Formula  Space group  Case  Theory  E_strain [meV/atom]  Uniaxial normal stress (compression negative) [GPa]
ω-columbium  P6/mmm  +3% uniaxial strain along [1-100]  PET-OMAD-S (machine-learned potential)  6.261  3.675
GaAgCl3Br  P1  -2% uniaxial strain along [100]  r2SCAN meta-GGA  0.131  -0.078